{"formula": "titanium aluminide", "sg": "P4/mmm, No. 123", "case": "bromine interstitial (Br_i), under 1 bar each of HBr and H2, if no compound forms", "xc": "RPBE on rescaled r2SCAN geometries", "remark": "not checked against measurements; run without spin, though r2SCAN would give the crystal moments", "log10 of the bromine solubility (atoms per host atom) at 100 °C": -65.9, "log10 of the bromine solubility (atoms per host atom) at 400 °C": -39.0, "log10 of the bromine solubility (atoms per host atom) at 800 °C": -26.4}